Simulation summary

* K3BaI4 (space group #194): r2SCAN+rVV10 Ba magnetic moment 0.24 μ_B
* TiVO4 (space group #31): r2SCAN with spin–orbit coupling spin magnetisation 0.17 T
* Y2PtCuGa4 (space group #38): DFT (r2SCAN) number of electrons in occupied 4d states per Y atom 2.2, barycentre of the filled part of the Y 4d band referenced to the Fermi energy -2.74 eV, number of electrons in occupied 5d states per Pt atom 8.9, barycentre of the filled part of the Pt 5d band referenced to the Fermi energy -3.92 eV, number of electrons in occupied 3d states per Cu atom 9.6, barycentre of the filled part of the Cu 3d band referenced to the Fermi energy -3.56 eV
* LuNiZn4 (space group #187): DFT (r2SCAN) absorption cross section per unit volume of a small sphere in water from 400 to 700 nm 19 μm²/μm³, absorption cross section per unit volume of a small sphere in water from 700 to 1350 nm 6.7 μm²/μm³
* FrSrAs (space group P4/nmm): r2SCAN+rVV10 principal EFG component V_zz at the As site 2.79 ×10²¹ V/m², η_Q(As) 0.00, magnitude of e²qQ/h at the As site 21.0 MHz, maximum arsenic nuclear quadrupole resonance (NQR) frequency 10.5 MHz
* LaNi2GaSn (space group #129): DFT (r2SCAN) heat of formation -0.6 eV atom⁻¹
* ordered Mg0.5Hg0.5Te (space group #115): r2SCAN+rVV10 shifted to the HSE06 gap computed absorption edge offset above E_g 0.05 eV, energy at which direct absorption first reaches 10 per micrometre 2.33 eV, 589 nm absorption coefficient due to k-conserving transitions 5.7 per μm, ideal solar conversion efficiency of a 0.5 micron thick PV cell without phonon-assisted absorption 30.9 %
* Y6Co2Au (space group #71): DFT (r2SCAN) N(E_F) with SOC 0.87 per eV per atom
* NaHoS2 (space group #166): DFT (r2SCAN) principal EFG component V_zz at the Na site -0.159 ×10²¹ V/m², η_Q(Na) 0.00, magnitude of e²qQ/h at the Na site 0.401 MHz, maximum sodium nuclear quadrupole resonance (NQR) frequency 0.200 MHz, principal EFG component V_zz at the S site -0.04 ×10²¹ V/m², η_Q(S) 0.00
* HoPdZn (space group #189): DFT (r2SCAN) absorption cross section per unit volume of a small sphere in water from 400 to 700 nm 23 μm²/μm³, absorption cross section per unit volume of a small sphere in water from 700 to 1350 nm 5.0 μm²/μm³
* InSeS (space group #14): r2SCAN+rVV10 number of electrons in occupied 5s states per In atom 1.0, centre of gravity of the occupied In 5s states with respect to the top of the valence band -5.99 eV, number of electrons in occupied 5p states per In atom 1.6, number of electrons in occupied 4p states per Se atom 4.2, centre of gravity of the occupied Se 4p states with respect to the top of the valence band -2.78 eV, number of electrons in occupied 3p states per S atom 4.7
* C1b MnCoSb, antimony-121 Mössbauer spectra: DFT (r2SCAN) isomer shift at Sb nuclei (InSb standard) 2.34 mm/s, quadrupolar coupling constant at the Sb nucleus 0.00 mm/s
* CuScF5 (space group #15): r2SCAN+U heat of formation -3.2 eV atom⁻¹
* Rh3PtGe4 (space group Pm): DFT (r2SCAN) number of electrons in occupied 4d states per Rh atom 8.4, barycentre of the filled part of the Rh 4d band referenced to the Fermi energy -2.75 eV, number of electrons in occupied 5d states per Pt atom 8.9, barycentre of the filled part of the Pt 5d band referenced to the Fermi energy -3.92 eV, number of electrons in occupied 4s states per Ge atom 1.4, barycentre of the filled part of the Ge 4s band referenced to the Fermi energy -9.05 eV
* K2SrCdBi2 (space group #26): r2SCAN+rVV10 mean Bader atomic volume of potassium 24.1 Å³, mean Bader atomic volume of strontium 22.2 Å³, mean Bader atomic volume of cadmium 28.7 Å³, mean Bader atomic volume of bismuth 55.1 Å³
* Li(O2)4 (space group #10): r2SCAN+rVV10 normalized volume derivative of the magnetic moment, (V/M)(dM/dV) 0.24, bulk modulus B 19.5 GPa
* Mg14CoFeO16 (space group #47): hybrid DFT (HSE06) computed VBM–CBM gap 3.3 eV
* Li4P3 (space group Pnma): DFT (r2SCAN) cell volume per atom 16 Å³ per atom
* NiCu4Zn3 (space group #71): DFT (r2SCAN) real part of the dielectric function at 633 nm -13, imaginary dielectric function ε_2(633 nm) 13
* CoNiP (space group P4/nmm): DFT (r2SCAN) unscreened Drude plasma energy 2.83 eV, smallest eigenvalue of the unscreened plasma frequency tensor 2.64 eV, ħω of the lowest plasmon 21.24 eV, opaque-surface solar absorptance α_sol 45 %, fraction of daylight transmitted by a 10-nm-thick film 24 %, energy width ΔE of the hyperbolic window 0.00 eV
* LaRhPdGa2 (space group #119): DFT (r2SCAN) real part of the dielectric function at 633 nm -5.3, imaginary dielectric function ε_2(633 nm) 16
* Hf2AsN (space group #160): DFT (r2SCAN) avg. Bader charge (Hf) 1.72 e, avg. Bader charge (As) -1.47 e, avg. Bader charge (N) -1.98 e
* Lu5Y11O24 (space group P1): DFT (r2SCAN) Pugh's ductility index (B/G) 2.24, longitudinal wave speed c_L 6.21 km s⁻¹, transverse elastic wave velocity v_t 3.28 km s⁻¹, Debye sound velocity v_D 3.67 km s⁻¹, Θ_D 447 K, minimum lattice thermal conductivity κ_min 1.2 W/mK
* Cs3TiCl7 (space group #127): r2SCAN+rVV10 first-neighbor distance r(Ti–Cl) 2.34 Å, first-neighbor distance r(Cs–Cl) 3.43 Å